According to DFT (PBEsol), MnGaSi (No. 139) (-1% equibiaxial strain in (001)) has a volume of 13.0 Å³/atom.

At the PET-OMat-S (machine-learned potential) level, LaPdCuZn (R3m) (-1.2% biaxial strain in the (11-20) plane) shows a volume of 20.1 Å³/atom.

According to DFT (PBEsol), Sc2InAlN4 (No. 99) has a volume of 11.0 Å³/atom.

According to DFT (PBEsol), Nb5AlC2 (No. 187) has a volume of 14.6 Å³/atom.